Compound	System	Functional	Remark	Result
cleavage of the Si–Ge bond by aqueous HF2⁻ in the SiF3-Ge(SiH3)3 cluster model of SiGe	3 further explicit waters, etchant at 1 mol/L, associative path	LC-ωPBE-D3(BJ)/SMD//B3LYP-D4	this method missed its lab check; the vibrations don't confirm a saddle	Gibbs energy of activation Δ‡G for TS1 measured from the isolated reactants (formation of the Si-F bond, 25 °C) 28.2 kJ mol⁻¹
the aqueous cleavage of the Zr-N bond of Zr(OH)3-NHZr(OH)3 (a cluster model of the oxidised surface of a nitride of Zr) by H2O2 (keeping its O-O bond)	3 further explicit waters, etchant at 1 mol/L, a path on which the metal first binds the new group	r2SCAN-D4/SMD//B3LYP-D4	this method missed its lab check; includes the metal's uptake of water; the metal may hold too few waters; forms with a further bridge, which can be much lower, were left out	Gibbs energy of activation Δ‡G for TS1 measured from the isolated reactants (formation of the Zr-O bond, 25 °C) -122.0 kJ mol⁻¹; G(TS2) − G(separated reactants) for H transfer at 25 °C -130.1 kJ mol⁻¹
aqueous-phase H2O2/HCl oxidation of the Si–Si bond in a SiF3-SiH3 cluster representing silicon	3 further explicit waters, etchant at 1 mol/L, its parts already together, multistep oxidation	LC-ωPBE-D3(BJ)/SMD//B3LYP-D4	this method missed its lab check; in ωB97M-V/SMD it lies below a neighboring minimum, so is no barrier from that side	Gibbs free energy of the first transition state (Si-O bond formation and H transfer) relative to the separated reactants at 25 °C 42.9 kJ mol⁻¹
Si-Ge bond oxidation in an aqueous medium with HO2⁻ as the oxidant (SiGe represented by a SiF3-Ge(GeH3)3 cluster)	3 further explicit waters, etchant at 1 mol/L, multistep oxidation	PBE0-D3(BJ)/SMD//B3LYP-D4	this method missed its lab check; no saddle was found, so a constrained structure stands in for it	Gibbs energy of activation Δ‡G for TS1 measured from the isolated reactants (formation of the Si-O bond, 25 °C) 28.4 kJ mol⁻¹
aqueous cleavage of the Si-Si bond of SiH2-SiH2 in the ring SiH2(SiH2)5 (a cluster model of amorphous silicon) by HF	3 further explicit waters, etchant at 1 mol/L, associative path	LC-ωPBE-D3(BJ)/SMD//B3LYP-D4	this method missed its lab check; in ωB97M-V/SMD it lies below a neighboring minimum, so is no barrier from that side	Gibbs free energy of the first transition state (Si-F bond formation and 2 H transfers) relative to the separated reactants at 25 °C 85.1 kJ mol⁻¹
neutral aqueous hydrolysis of SiF3–OSiH3 (a cluster mimicking SiO2) at the Si–O bond	6 further explicit waters, in pure water, associative path	PBE0-D3(BJ)/SMD//B3LYP-D4	this method missed its lab check; no saddle was found, so a constrained structure stands in for it	Gibbs energy of activation Δ‡G for TS1 measured from the isolated reactants (formation of the Si-O bond, 25 °C) 26.4 kJ mol⁻¹; Gibbs free energy at 25 °C of the 3rd activated complex (Si-O bond scission plus 2 hydrogen transfers) minus that of the isolated reactants 23.6 kJ mol⁻¹
neutral aqueous hydrolysis of GeF3–SiH3 (a cluster mimicking SiGe) at the Ge–Si bond	3 further explicit waters, in pure water, associative path	ωB97M-V/SMD//B3LYP-D4	this method missed its lab check	Gibbs free energy of the first transition state (Ge-O bond formation and 2 H transfers) relative to the separated reactants at 25 °C 54.3 kJ mol⁻¹; ΔGIM relative to the sum of the isolated reactants (adduct intermediate, T = 25 °C) 14.8 kJ mol⁻¹; G_rel of transition state 2 (H transfer and Ge–Si bond rupture, 25 °C, zero at the isolated reactants) 189.7 kJ mol⁻¹; product-complex free energy at 25 °C, referenced to the free reactants -3.6 kJ mol⁻¹
the aqueous cleavage of the Si-O bond of Si(OH)3-OH by water	2 further explicit waters, in pure water, associative path	ωB97M-V/SMD//B3LYP-D4	this method missed its lab check; in ωB97M-V/SMD it lies below a neighboring minimum, so is no barrier from that side	Gibbs free energy of the first transition state (Si-O bond formation and 2 H transfers) relative to the separated reactants at 25 °C 95.8 kJ mol⁻¹; G(TS2) − ΣG(isolated reactants) for Si–O bond breaking with 2 H transfers at 25 °C 96.4 kJ mol⁻¹